Calculated properties

Compound  Case  Theory  Remark  Result
gas-phase ligand exchange PtH2(MeCp)(CH3) + BH3 → PtH3(MeCp) + BH2CH3  -  r²SCAN-D4//ωB97X-D3(BJ)  not checked against measurements  reaction enthalpy at 298 K -81.8 kJ/mol
the gas-phase ligand exchange GeCl4 + Ga(CH3)3 → GeCl3CH3 + Ga(CH3)2Cl  -  PW6B95-D3(BJ)//ωB97X-D3(BJ)  not checked against measurements  reaction enthalpy at 298 K -101.8 kJ/mol
gas-phase reaction TaF3I2 + HI → TaF2I3 + HF  -  PBE0-D3(BJ)//ωB97X-D3(BJ)  the same calculation in ωB97M-V missed its lab check on transition metals' reaction enthalpies  reaction enthalpy at 298 K 30.7 kJ/mol
gas-phase reaction W(CH3)6 + HCl → W(CH3)5Cl + CH4  -  r²SCAN-D4//ωB97X-D3(BJ)  the same calculation in ωB97M-V missed its lab check on transition metals' reaction enthalpies  reaction enthalpy at 298 K -161.4 kJ/mol
gas-phase abstraction Ni(EtCp)2 + CH3 → Ni(cyclo[C(CHCH3)CHCHCHCH])(EtCp) + CH4  -  ωB97M-V//ωB97X-D3(BJ)  this method missed its lab check on transition metals' reaction enthalpies  reaction enthalpy at 298 K -90.7 kJ/mol; Gibbs energy of reaction at 100 °C and 1 bar -84.4 kJ/mol; Gibbs energy of reaction at 200 °C and 1 bar -82.7 kJ/mol; Gibbs energy of reaction at 300 °C and 1 bar -80.8 kJ/mol; Gibbs energy of reaction at 400 °C and 1 bar -78.9 kJ/mol
gas-phase ligand exchange Ru(acac)3 + BH3 → RuH(acac)2 + BH2OC(CH3)(CHC(CH3)(O))  acac: acetylacetonate  PBE0-D3(BJ)//ωB97X-D3(BJ)  not checked against measurements  reaction enthalpy at 298 K -90.8 kJ/mol
gas-phase reaction MoCl5 + PH3 → Mo(PH2)Cl4 + HCl  -  PBE0-D3(BJ)//ωB97X-D3(BJ)  the same calculation in ωB97M-V missed its lab check on transition metals' reaction enthalpies  reaction enthalpy at 298 K 7.8 kJ/mol
gas-phase ligand-exchange reaction Ti(CH3)2F2 + Al(CH3)3 → Ti(CH3)3F + Al(CH3)2F  -  PW6B95-D3(BJ)//ωB97X-D3(BJ)  not checked against measurements  reaction enthalpy at 298 K 20.2 kJ/mol
gas-phase ligand-exchange reaction TaHI4 + AlH3 → TaH2I3 + AlH2I  -  PBE0-D3(BJ)//ωB97X-D3(BJ)  not checked against measurements  reaction enthalpy at 298 K -15.6 kJ/mol
gas-phase protolysis of the aluminum complex Al(CH3CH(CH3)O)(CH3)2 by HBr to give Al(CH3)2Br + CH3CH(CH3)OH  -  PBE0-D3(BJ)//ωB97X-D3(BJ)  -  reaction enthalpy at 298 K -32.8 kJ/mol
protonolysis reaction Al(CH3)3 + (CH3)2NNH2 → Al(CH3N(CH3)NH)(CH3)2 + CH4 in the gas phase  -  PW6B95-D3(BJ)//ωB97X-D3(BJ)  -  reaction enthalpy at 298 K -111.7 kJ/mol
gas-phase ligand-exchange reaction RhCl3 + GeH4 → RhHCl2 + GeH3Cl  -  PBE0-D3(BJ)//ωB97X-D3(BJ)  not checked against measurements; a ground state's spin is unsure  reaction enthalpy at 298 K -91.6 kJ/mol
gas-phase ligand exchange Pt(CH3)2(cod) + Al(N(CH3)2)3 → Pt(N(CH3)2)(CH3)(cod) + Al(N(CH3)2)2(CH3)  cod: 1,5-cyclooctadiene  PW6B95-D3(BJ)//ωB97X-D3(BJ)  not checked against measurements  reaction enthalpy at 298 K 77.3 kJ/mol
the gas-phase abstraction Co(EtCp)2 + H → Co(cyclo[C(CHCH3)CHCHCHCH])(EtCp) + H2  -  ωB97M-V//ωB97X-D3(BJ)  this method missed its lab check on transition metals' reaction enthalpies  reaction enthalpy at 298 K -69.2 kJ/mol; Gibbs energy of reaction at 100 °C and 1 bar -80.8 kJ/mol; Gibbs energy of reaction at 200 °C and 1 bar -83.5 kJ/mol; Gibbs energy of reaction at 300 °C and 1 bar -86.1 kJ/mol; Gibbs energy of reaction at 400 °C and 1 bar -88.6 kJ/mol
the gas-phase ligand exchange MoO2Cl2 + Ga(CH3)3 → MoO2(CH3)Cl + Ga(CH3)2Cl  -  PW6B95-D3(BJ)//ωB97X-D3(BJ)  not checked against measurements  reaction enthalpy at 298 K -31.0 kJ/mol
gas-phase reaction W(NH2)3Cl3 + NH3 → W(NH2)4Cl2 + HCl  -  PW6B95-D3(BJ)//ωB97X-D3(BJ)  the same calculation in ωB97M-V missed its lab check on transition metals' reaction enthalpies  reaction enthalpy at 298 K 56.1 kJ/mol
gas-phase Co(acac)2 + OH -> Co(CH3C(O)CHC(CH2)O)(acac) + H2O  acac: acetylacetonate  ωB97M-V//ωB97X-D3(BJ)  this method missed its lab check on transition metals' reaction enthalpies  reaction enthalpy at 298 K -95.6 kJ/mol; Gibbs energy of reaction at 100 °C and 1 bar -99.2 kJ/mol; Gibbs energy of reaction at 200 °C and 1 bar -100.5 kJ/mol; Gibbs energy of reaction at 300 °C and 1 bar -101.9 kJ/mol; Gibbs energy of reaction at 400 °C and 1 bar -103.3 kJ/mol
gas-phase ligand-exchange reaction AlHF2 + BH3 → AlH2F + BH2F  -  r²SCAN-D4//ωB97X-D3(BJ)  not checked against measurements  reaction enthalpy at 298 K 36.4 kJ/mol
vapor-phase oxidative addition (OA) step IrCl(CO)3 + CH3OH → IrH(CH3O)Cl(CO)3  -  r²SCAN-D4//ωB97X-D3(BJ)  the same calculation in ωB97M-V missed its lab check on transition metals' reaction enthalpies  reaction enthalpy at 298 K 39.7 kJ/mol
the gas-phase ligand exchange Ru(CH3)F4 + Al(CH3)3 → Ru(CH3)2F3 + Al(CH3)2F  -  ωB97M-V//ωB97X-D3(BJ)  not checked against measurements  reaction enthalpy at 298 K -141.0 kJ/mol; Gibbs energy of reaction at 100 °C and 1 bar -144.5 kJ/mol; Gibbs energy of reaction at 200 °C and 1 bar -145.5 kJ/mol; Gibbs energy of reaction at 300 °C and 1 bar -146.6 kJ/mol; Gibbs energy of reaction at 400 °C and 1 bar -147.7 kJ/mol
the gas-phase protolysis SiH3N(CH3)2 + CH3CH(CH3)OH → SiH2(N(CH3)2)(OCH(CH3)2) + H2  -  PW6B95-D3(BJ)//ωB97X-D3(BJ)  -  reaction enthalpy at 298 K -106.0 kJ/mol
gas-phase reaction WH2(O)F2 + H2 → WH3(O)F + HF  -  PW6B95-D3(BJ)//ωB97X-D3(BJ)  the same calculation in ωB97M-V missed its lab check on transition metals' reaction enthalpies  reaction enthalpy at 298 K 82.4 kJ/mol
the gas-phase protolysis SiH3N(CH3)2 + HBr → SiH3Br + HN(CH3)2  -  r²SCAN-D4//ωB97X-D3(BJ)  -  reaction enthalpy at 298 K -39.0 kJ/mol
gas-phase formation of Ru(SiCl3)Cl3 and HCl from RuCl4 and SiHCl3 by silylation  -  r²SCAN-D4//ωB97X-D3(BJ)  not checked against measurements; a ground state's spin is unsure  reaction enthalpy at 298 K -40.1 kJ/mol
the gas-phase protolysis MoI4 + N2H4 → Mo(NH2NH)I3 + HI  -  PW6B95-D3(BJ)//ωB97X-D3(BJ)  the same calculation in ωB97M-V missed its lab check on transition metals' reaction enthalpies  reaction enthalpy at 298 K 8.3 kJ/mol
gas-phase ligand-exchange reaction MoO2I2 + SiCl4 → MoO2ClI + SiCl3I  -  ωB97M-V//ωB97X-D3(BJ)  not checked against measurements  reaction enthalpy at 298 K 20.0 kJ/mol; Gibbs energy of reaction at 100 °C and 1 bar 12.5 kJ/mol; Gibbs energy of reaction at 200 °C and 1 bar 10.5 kJ/mol; Gibbs energy of reaction at 300 °C and 1 bar 8.5 kJ/mol; Gibbs energy of reaction at 400 °C and 1 bar 6.5 kJ/mol
gas-phase reaction Ru(NH2)2F3 + NH3 → Ru(NH2)3F2 + HF  -  PBE0-D3(BJ)//ωB97X-D3(BJ)  the same calculation in ωB97M-V missed its lab check on transition metals' reaction enthalpies  reaction enthalpy at 298 K -5.0 kJ/mol
the gas-phase protolysis SiH2(OCH3)2 + H2 → SiH3OCH3 + CH3OH  -  PW6B95-D3(BJ)//ωB97X-D3(BJ)  -  reaction enthalpy at 298 K 104.3 kJ/mol
gas-phase abstraction Mo(PhMe)2 + OH → Mo(cyclo[C(CH2)CHCHCHCHCH])(PhMe) + H2O  -  PW6B95-D3(BJ)//ωB97X-D3(BJ)  the same calculation in ωB97M-V missed its lab check on transition metals' reaction enthalpies  reaction enthalpy at 298 K -115.3 kJ/mol
gas-phase ligand exchange MoOCl3 + (CH3)3CNH2 → MoO((CH3)3CNH)Cl2 + HCl  -  PBE0-D3(BJ)//ωB97X-D3(BJ)  the same calculation in ωB97M-V missed its lab check on transition metals' reaction enthalpies  reaction enthalpy at 298 K 1.6 kJ/mol